With PBEsol with spin–orbit coupling, we obtain for VW2Mo (F-43m) a plasma frequency of 6.9 eV, a Fermi velocity v_F (rms) of 0.78 ×10⁶ m/s, a Fermi-level density of states g(E_F) summed over spin of 0.45 per eV per atom, a λ_e-ph of 0.21, a λ_tr of 0.21 and an energy below which phonons contribute 50% of the transport coupling constant λ_tr of 27 meV.